First-principles data

## Sr2TlInBr5Cl (P1)
PBEsol results
remark: without LO-TO splitting
highest-frequency Γ mode without LO–TO splitting: 204 cm^-1

## CuAlO2 (Pna21)
r2SCAN results
E_form: -2.1 eV atom⁻¹